First-principles data

## Al$_3$As$_2$InSb$_2$ (R3m), +1.5% biaxial strain parallel to (0001)
PBEsol results
remark: without LO-TO splitting
highest optical phonon frequency at Γ: 354 cm⁻¹

## CrAs2 (C2/m), +3% uniaxial strain along [001]
PBEsol results
remark: without LO-TO splitting
highest optical phonon frequency at Γ: 357 cm⁻¹

## Al$_4$As$_3$BSb$_2$ (R3m)
PET-OMat-S (machine-learned potential) results
remark: without LO-TO splitting
highest optical phonon frequency at Γ: 593 cm⁻¹

## CdHg$_3$S$_3$Se (R3m)
r2SCAN results
remark: without LO-TO splitting
highest optical phonon frequency at Γ: 278 cm⁻¹